Q: What does r2SCAN+rVV10 give for a neutral phosphorus-site vacancy (v$_\text{P}$) in VAgP$_{2}$S$_{6}$ [#13] (at the P-rich extreme) (remark: ends as S on P's site beside a vacancy of S)?
A: The energy of formation is 1.60 eV.

Task: estimate the r2SCAN with HSE06 band edges result for a hydrogen interstitial defect (H$_\text{i}$) in ordered ZnTe$_{0.5}$S$_{0.5}$ [#8] (under the most favorable growth conditions for the defect).
Answer: defect formation energy at the valence band maximum (q = +1) 1.18 eV, defect formation energy at the valence band maximum (q = 0) 2.66 eV and defect formation energy at the valence band maximum (q = -1) 3.18 eV

Task: estimate the r2SCAN meta-GGA result for the (10-11) surface of NiAs-type MoN [P63/mmc] (ending in N over Mo).
Answer: work function Φ 4.17 eV
Measurements on MoN (phase not stated) find a work function of 5.33 eV (capacitor top electrode material).

Q: What does r2SCAN+U give for Fe$_{2}$Sr$_{3}$O$_{5}$(101) [#71] (outermost layer a half layer of O, subsurface FeO, O and Sr, from the bulk band edges)?
A: The valence band maximum below the vacuum level is 4.19 eV.

Q: What does r2SCAN+rVV10 with HSE06 band edges give for a gallium-site vacancy (VGa) in GaZnLa$_{3}$Se$_{7}$ [#173] (remark: further charges may be stable)?
A: The no-phonon line energy for electron trapping by the defect in charge state -2 is 1.32 eV, the relaxation energy for electron capture in charge state -2 is 0.42 eV, the mean phonon energy of the q → q − 1 electron-capture transition with q = -2 is 16 meV, the lower bound to the Huang-Rhys S factor for electron capture at a centre in charge state -2 is 27.2, the classical nonradiative multiphonon (NMP) barrier for electron capture in charge state -2 is 0.47 eV and the peak photon energy emitted if electron capture by the -2 charge state is radiative is 0.90 eV.

Task: estimate the r2SCAN with HSE06 band edges result for Cl on O's site in Ca2Zr3O8 [C2/m] (site 4i at 0.4 0 0.57) (remark: further charges may be stable).
Answer: zero-phonon energy for hole capture at a centre of charge 0 4.65 eV, relaxation energy E$_{rel}$ (hole capture, initial charge 0) 1.12 eV, average phonon energy for hole capture in charge state 0 62 meV, Huang–Rhys factor (lower bound) for hole capture in the 0 charge state 18.2, classical activation energy for non-radiative capture of a hole by the defect with charge 0 2.76 eV and free-to-bound emission peak (radiative hole capture, initial q = 0) 3.53 eV

Task: estimate the r2SCAN with HSE06 band edges result for S vacancy in Sc2Se2S [C2/m] (in the growth that favours it most) (remark: further charges may be stable).
Answer: formation energy with the Fermi level at midgap 1.11 eV

Q: What does r2SCAN meta-GGA give for C15 Ir$_{2}$La(100) (outermost layer a half layer of Ir, subsurface La)?
A: The work function Φ is 3.47 eV.

Q: What does r2SCAN+U give for the (100) surface of BaSm2CoO5 [Immm] (ending in BaSm2CoO5 over BaSm2CoO5, from the bulk band edges) (remark: 4f levels left out)?
A: The CBM depth below vacuum is 1.24 eV.

Q: What does r2SCAN+rVV10 give for C$_{13}$H$_{11}$CdCl$_{2}$NO$_{5}$(10$\bar{1}$) [#4] (outermost layer H, subsurface H (out of HCl), CN, H (out of C$_{2}$H), C$_{2}$H$_{2}$ (out of C$_{2}$H$_{3}$), 3 C, H, H (out of C$_{2}$H$_{3}$), 2 C (out of C$_{2}$H), Cl (out of HCl) and Cl)?
A: The E$_{surf}$ is 0.31 J/m^2.

Task: estimate the r2SCAN meta-GGA result for a neutral chromium-site vacancy (VCr) in oP10-chromium tetraboride (at the Cr-rich extreme).
Answer: energy of formation 4.34 eV

Q: What does r2SCAN meta-GGA give for the (100) surface of SrSiN2 [P21/c] (ending in Sr over 2 N)?
A: The tensile surface stress τ averaged over in-plane directions is 0.4 N/m.

Q: What does HSE06 on a learned potential's paths give for vacancy-mediated calcium self-diffusion in AlGaCa$_{2}$O$_{5}$ [#46] (ion charge: 2, path: the easiest)?
A: The migration barrier E$_{m}$ is 1.93 eV.

Q: What does HSE06 hybrid DFT give for a substitutional molybdenum impurity at the barium site (MoBa) in tetragonal barium titanate [#99] (remark: By its imaginary polar vibration the perfect crystal would distort at 0 K, and these numbers are for the undistorted form)?
A: The charge-state transition level (4+/3+) referenced to the VBM is 1.77 eV, the charge-state transition level (4+/3+) under the CBM is 1.58 eV, the charge-state transition level (3+/2+) referenced to the VBM is 2.08 eV and the charge-state transition level (3+/2+) under the CBM is 1.28 eV.

Task: estimate the r2SCAN meta-GGA result for the (110) surface of Y2Pt2In [P4/mbm] (ending in half a plane of In over Y).
Answer: E$_{surf}$ 1.35 J/m^2

Q: What does r2SCAN+rVV10 with HSE06 band edges give for a magnesium-site vacancy (VMg) in ordered Mg$_{0.5}$Cd$_{0.5}$Te [#156] (under the most favorable growth conditions for the defect)?
A: The formation energy with the Fermi level at midgap is 1.33 eV.

Task: estimate the r2SCAN+rVV10 with HSE06 band edges result for a substitutional lanthanum impurity at the strontium site (LaSr) in ordered Sr$_{0.5}$Ca$_{0.5}$Se [#129] (under the most favorable growth conditions for the defect) (remark: further charges may be stable).
Answer: formation energy with the Fermi level at midgap -0.81 eV

Task: estimate the r2SCAN+rVV10 result for La$_{6}$SbP$_{2}$Te$_{3}$(100) [#12] (outermost layer La, subsurface SbTe and, on the other side, outermost layer Te, subsurface LaP).
Answer: averaged surface energy E$_{surf}$ 0.66 J/m^2 and mean direction-averaged surface stress (tensile positive) 0.9 N/m

Task: estimate the r2SCAN+rVV10 with HSE06 band edges result for a substitutional oxygen impurity at the iodine site (OI) in PbNa$_{2}$I$_{4}$ [#65] (4g site at (0.24, 0, 0), under growth conditions most favorable to the defect) (remark: further charges may be stable).
Answer: defect formation energy at the valence band maximum (q = 0) 2.19 eV and defect formation energy at the valence band maximum (q = -1) 3.00 eV

Q: What does r2SCAN with HSE06 band edges give for a substitutional lead impurity at the bismuth site (PbBi) in rhombohedral silver bismuth selenide [#166] (under the most favorable growth conditions for the defect)?
A: The formation energy with the Fermi level at midgap is -0.02 eV.

Task: estimate the r2SCAN meta-GGA result for the niobium-yttrium pair (NbZr–YZr) in monoclinic zirconia.
Answer: charge-state transition level (0/−) referenced to the VBM 3.43 eV and charge-state transition level (−/2−) referenced to the VBM 3.90 eV

Task: estimate the r2SCAN meta-GGA result for Pt$_{4}$La$_{3}$(14$\bar{5}$0) [#148] (outermost layer Pt, subsurface La).
Answer: E$_{surf}$ 0.95 J/m^2

Task: estimate the r2SCAN meta-GGA result for a neutral phosphorus-site vacancy (VP) in Cu$_{2}$SmLiP$_{2}$ [#164] (at the P-rich extreme).
Answer: energy of formation with atoms fixed at their unrelaxed positions 3.55 eV and change in total magnetic moment excluding 4f moments 0.0 μ_B

Q: What does r2SCAN with HSE06 band edges give for a hydrogen interstitial defect (H$_\text{i}$) in ZnBiO$_{3}$ [#146] (remark: further charges may be stable)?
A: The charge-state transition level (+/−) referenced to the VBM is 0.98 eV and the charge-state transition level (+/−) under the CBM is 0.49 eV.

Task: estimate the DD-RSH-CAM result for a substitutional lithium impurity at the cadmium site (LiCd) in ordered Hg$_{0.25}$Cd$_{0.75}$Cl$_{2}$ [#166] (remark: further charges may be stable).
Answer: charge-state transition level (+/−) referenced to the VBM 1.43 eV and charge-state transition level (+/−) under the CBM 3.99 eV

Task: estimate the r2SCAN with HSE06 band edges result for a vacant Ag site in BeAg2SiS4 [I-4] (2c site (0, 0.5, 0.25), most favorable growth conditions for this defect).
Answer: defect formation energy at the valence band maximum (q = +1) 1.40 eV, defect formation energy at the valence band maximum (q = 0) 1.22 eV and defect formation energy at the valence band maximum (q = -1) 1.41 eV

Q: What does r2SCAN with HSE06 band edges give for a substitutional lanthanum impurity at the calcium site (LaCa) in Al$_{2}$Ca$_{3}$N$_{4}$ [#15] (8f (0.12, 0.36, 0.55), growth conditions giving the lowest defect formation energy) (remark: further charges may be stable)?
A: The formation energy with the Fermi level at midgap is 0.20 eV.

Q: What does r2SCAN meta-GGA give for Os$_{2}$BaP$_{2}$ [#139]?
A: The DOS(E$_{F}$) (with SOC) is 0.35 per eV per atom.

Q: What does r2SCAN meta-GGA give for ullmannite-type IrSbSe(210) (outermost layer Sb, subsurface Ir, from the bulk band edges)?
A: The valence band maximum below the vacuum level is 5.42 eV.

Task: estimate the r2SCAN meta-GGA result for K$_{3}$Zr(SO$_{4}$)F$_{5}$·H$_{2}$O(010) [#14] (outermost layer O (out of SO$_{2}$), subsurface H, O, SO (out of SO$_{2}$), H, O, O, 2 K, F, K, ZrF$_{2}$, F, F, F, F, ZrF$_{2}$, K, F, 2 K, O, O, H and SO$_{2}$).
Answer: Δz of surface O (positive away from the slab center) -0.16 Å

Q: What does HSE06 hybrid DFT give for the (111) face of triarsenic acid (H$_{5}$As$_{3}$O$_{10}$) [#2] (outermost layer H, subsurface a half layer of O, a half layer of O and O, from the bulk band edges)?
A: The valence band maximum below the vacuum level is 9.89 eV.

Q: What does r2SCAN with HSE06 band edges give for a fluorine-site vacancy (VF) in HfAg$_{2}$F$_{6}$ [#189] (3g site at (0.66, 0, 0.5), under growth conditions most favorable to the defect)?
A: The defect formation energy at the valence band maximum (q = +1) is -1.03 eV, the defect formation energy at the valence band maximum (q = 0) is 2.73 eV and the defect formation energy at the valence band maximum (q = -1) is 6.08 eV.